| formula | symmetry | system | method | remark | ⁶³Cu anisotropic hyperfine constant b (A∥ = a + 2b) [MHz] |
|---|---|---|---|---|---|
| monoclinic HfO2 | P21/c | Si on Hf's site next to interstitial Cu, charge +2, spin 1/2, about C1 symmetry, nucleus: Cu with 5 O at 1.91 to 2.24 Å, 1 Si at 2.52 Å and 1 Hf at 2.74 Å, part of the defect and with the most spin | DD-PBE0 on HSE06 geometries | transition-metal guests' couplings missed their lab check; the orbital term is left out, and may be large | -261 |
| alpha-quartz SiO2 | P3_221, trigonal | Hf-Cu pair (Hf_Si–Cu_i), charge +2, spin 1/2, about C1 symmetry, nucleus: Cu with 4 O at 1.89 to 2.24 Å, part of the defect and with the most spin | DD-PBE0 on HSE06 geometries | transition-metal guests' couplings missed their lab check; the orbital term is left out, and may be large | 300 |